PH3 adsorbed at the bare (111) facet of Cu2O, coverage 0.81 per nm², intact / r2SCAN+rVV10 (remark: not checked against measurements; distant slab atoms move, so it may depend on the cell's size; the surface is metastable, as it has a lower form) / Ead (negative values indicate attraction to the surface) -1.63 eV
bare TiN(100) surface, bis(ethylbenzene)molybdenum adsorbed on a full inhibitor layer of butanethiol (bound by BuSH → C4H9S* + ½ H2; 5.6 per nm²), less one molecule per cell,, 1.78 nm² cell / transition-state theory on optB88-vdW//r2SCAN+rVV10 (remark: not checked against measurements; a structure isn't fully relaxed; its electronic state is in doubt; the reference layer relaxed to a lower form; with estimated vibrations) / Arrhenius activation energy of molecular desorption at 250 °C 0.84 eV / log10(k_des/s⁻¹) for molecular desorption at 150 °C 8.4 / log10(k_des/s⁻¹) for molecular desorption at 250 °C 10.3 / log10(k_des/s⁻¹) for molecular desorption at 350 °C 11.6
Al(CH3)2Cl* + TiBr4* -> Al(CH3)2BrCl* + TiBr3* on Al-terminated Al3Ti (110) / optB88-vdW//rev-vdW-DF2 (remark: the same calculation in rev-vdW-DF2 missed its lab check; an adsorbate has partly split; the program warned about an electronic state; only an estimate, as no saddle converged) / activation energy Ea (reference: reactants adsorbed separately) 0.48 eV
scandium-doped ZrO2, monoclinic P21/c polymorph, 18.8% cation-site substitution, 4.69% of O sites vacant as compensation, stress-free, one quasi-random Zr26Sc6O61 cell / HSE06 (remark: not checked against measurements) / smallest of the three pseudocubic lattice parameters 5.163 Å / intermediate edge length of the pseudocubic cell 5.176 Å / max(apc, bpc, cpc) 5.297 Å